At the DFT-r2SCAN level, LaPd6Sn in P4/mmm shows an absorption of a small sphere in water (400 to 700 nm) of 14 μm²/μm³ and an absorption of a small sphere in water (700 to 1350 nm) of 3.4 μm²/μm³. According to DFT-r2SCAN, V6C2N in P-3m1, No. 164 has an absorption of a small sphere in water (400 to 700 nm) of 11 μm²/μm³ and an absorption of a small sphere in water (700 to 1350 nm) of 4.0 μm²/μm³.